formula; space group; system; functional; result
AlYTe3; Ama2, orthorhombic; -; r²SCAN+rVV10; energy of formation -1.1 eV/atom
Ti2Zr; P6/mmm, hexagonal; (0001) surface plane; r2SCAN; surface energy 2.0 J/m2
ThBaN2; R-3m, rhombohedral; -; r2SCAN; bulk modulus 117 GPa
ordered MgSn0.5Ge0.5N2; Pmn21, orthorhombic; -; AFQMC on cohesion (against r²SCAN); correction by AFQMC to the cohesive energy 0.06 eV per atom
Zn3RhSr; P4/nmm, tetragonal; -; r2SCAN; bulk modulus 62 GPa
Mn2WB4; Immm, orthorhombic; (114) surface plane; r2SCAN; work function 4.4 eV
Au2La; P6/mmm, hexagonal; -; r2SCAN; calculated band gap 0.0 eV
Mn3OF5; C2/m, monoclinic; -; PBEsol+DMFT at 600 K, paramagnetic; "largest instantaneous local moment along one axis by DMFT 4.93 μB; paramagnet's largest lasting local moment along one axis by DMFT 4.93 μB; gap of the paramagnet by DMFT 3.11 eV"